{"compound": "bare InP(110)", "system": "etch step HCl(g) → Cl (on 1 In) + H (on 1 P) (HCl splitting its H-Cl bond, starting over In and P), 1.47 nm² cell", "method": "r2SCAN+rVV10", "remark": "not checked against measurements", "adsorption energy before reaction (negative if bound) [eV]": -0.37, "reaction energy (from the separated reactants to the product) [eV]": -1.37, "energy of the same dissociation (from the separated reactants to its lowest product found, which may be bonded otherwise than in the equation) [eV]": -1.52}